amorphous form of InGaZnO4, Zn atom (bonded to 4 O; 3.71 Å from the defect) at an O vacancy (charge 0; the missing O was bonded to 1 In, 1 Ga and 1 Zn; nearest metals In at 1.4 Å, Ga at 1.6 Å, Zn at 2.3 Å, Zn at 2.8 Å and Zn at 3.0 Å) / DFT (r2SCAN) (remark: not checked against measurements; a learned potential made the glass; with the core hole its sign may differ) / initial-state ΔBE(Zn 1s) vs. the Zn mean in the defect-free film: 0.35 eV / initial-state chemical shift of the Zn 1s XPS binding energy from the same atom's defect-free value: 0.14 eV
amorphous In-Ga-Zn-O (In:Ga:Zn = 1:1:4), Zn atom (bonded to 4 O; 2.53 Å from the defect) at interstitial H (charge -1; as a hydroxyl; nearest metals Zn at 2.5 Å, Zn at 2.5 Å, Zn at 2.5 Å, Zn at 2.6 Å and Zn at 3.1 Å) / DFT (r2SCAN) (remark: not checked against measurements; a learned potential made the glass; metals trap two of the electrons, and in HSE06 such forms are almost never as stable as charge +1; without the cell's charged background, about 0.2 eV higher per unit of positive charge; with the core hole its sign may differ) / initial-state ΔBE(Zn 1s) vs. the Zn mean in the defect-free film: 0.18 eV / initial-state chemical shift of the Zn 1s XPS binding energy from the same atom's defect-free value: 0.46 eV
amorphous In-Zn-O with In:Zn = 1:3, Zn atom (bonded to 4 O; to 3 O without the defect; 2.80 Å from the defect) at an O vacancy holding one H (charge +1; as H on metal; the missing O was bonded to 1 In and 3 Zn; nearest metals Zn at 1.9 Å, In at 2.1 Å, Zn at 2.3 Å, Zn at 2.8 Å and Zn at 3.2 Å) / DFT (r2SCAN) (remark: not checked against measurements; a learned potential made the glass; without the cell's charged background, about 0.2 eV higher per unit of positive charge; with the core hole its sign may differ) / initial-state ΔBE(Zn 1s) vs. the Zn mean in the defect-free film: 0.57 eV / initial-state chemical shift of the Zn 1s XPS binding energy from the same atom's defect-free value: -0.30 eV
amorphous In-Ga-Zn oxide (In:Ga:Zn = 3:1:2), Zn atom (bonded to 4 O; 2.45 Å from the defect) at interstitial H (charge -1; as a hydroxyl; nearest metals Zn at 2.4 Å, Zn at 2.4 Å, Zn at 2.6 Å, In at 2.6 Å and In at 2.7 Å) / DFT (r2SCAN) (remark: not checked against measurements; a learned potential made the glass; it may ionize in a larger cell; metals trap two of the electrons, and in HSE06 such forms are almost never as stable as charge +1; without the cell's charged background, about 0.2 eV higher per unit of positive charge; with the core hole its sign may differ) / initial-state ΔBE(Zn 1s) vs. the Zn mean in the defect-free film: 0.11 eV / initial-state chemical shift of the Zn 1s XPS binding energy from the same atom's defect-free value: -0.12 eV
amorphous In-Zn-O with In:Zn = 1:1, Zn atom (bonded to 4 O; 3.93 Å from the defect) at interstitial H (charge -1; as a hydroxyl; nearest metals Zn at 2.5 Å, In at 2.6 Å, In at 2.7 Å, Zn at 2.8 Å and In at 2.8 Å) / DFT (r2SCAN) (remark: not checked against measurements; a learned potential made the glass; it may ionize in a larger cell; metals trap two of the electrons, and in HSE06 such forms are almost never as stable as charge +1; includes a lasting rearrangement of the glass; without the cell's charged background, about 0.2 eV higher per unit of positive charge; with the core hole its sign may differ) / initial-state ΔBE(Zn 1s) vs. the Zn mean in the defect-free film: -0.17 eV / initial-state chemical shift of the Zn 1s XPS binding energy from the same atom's defect-free value: -0.27 eV
amorphous In-Ga-Zn-O (In:Ga:Zn = 1:3:6), Zn atom (bonded to 4 O; 3.70 Å from the defect) at an O vacancy holding two H (charge +2; as one H on metal and a hydroxyl; the missing O was bonded to 1 Ga and 3 Zn; nearest metals Ga at 1.7 Å, Zn at 2.0 Å, Zn at 2.1 Å, Zn at 2.4 Å and Ga at 3.3 Å) / DFT (r2SCAN) (remark: not checked against measurements; a learned potential made the glass; includes a lasting rearrangement of the glass; without the cell's charged background, about 0.2 eV higher per unit of positive charge; with the core hole its sign may differ) / initial-state ΔBE(Zn 1s) vs. the Zn mean in the defect-free film: -0.03 eV / initial-state chemical shift of the Zn 1s XPS binding energy from the same atom's defect-free value: 0.22 eV